At the MS-B86bl level, AuPtSr8 (space group C2/m) shows a volume of 49 A^3/atom.